formula & space group & system & theory & result \\
\hline
MnOs$_2$Al$_3$ & Cmmm & on the lattice of MnFe2Al3 & PBEsol+DMFT & largest lasting moment of a d shell in the paramagnet 2.811 μB; largest instantaneous moment of a d shell 3.108 μB \\
Hf$_3$VN & Pm$\bar{3}$m & on the lattice of Hf3TiN & PBEsol+DMFT & largest lasting moment of a d shell in the paramagnet 1.277 μB; largest instantaneous moment of a d shell 2.314 μB; mass enhancement of the quasiparticles 1.832 \\